Calculated properties

formula  space group  system  method  remark  γ_surf [J m-2]
hexagonal TiNbAl(10-10)  P63/mmc  t_film = 7.9 Å  SCAN+rVV10  -  2.67
monoclinic Ni7In3(010)  C2/m  t_film = 3.8 Å  hybrid DFT (HSE06)  doubtful: it includes the strain energy of another functional's geometry  1.54
tetragonal PtPd3(100)  I4/mmm  t_film = 7.8 Å  hybrid DFT (HSE06)  doubtful: it includes the strain energy of another functional's geometry  1.56
V2WRh  P4/mmm  (110) surface, 4.3 Å film  DFT (PBEsol)  -  2.72
HfZrTi2As2  I4mm  (100) surface, 7.5 Å film  PET-OMAD-S (machine-learned potential)  -  1.94
monoclinic CoNiSi2(001)  P21  t_film = 13.3 Å  MACE-MPA-0 (machine-learned potential)  -  1.46
tetragonal ordered W0.625Mo0.375(110)  P4/mmm  t_film = 4.4 Å  DFT (PBEsol)  -  3.26
triclinic CsTiSeS2(110)  P-1  t_film = 3.4 Å  DFT (LDA)  doubtful: it includes the strain energy of another functional's geometry  0.75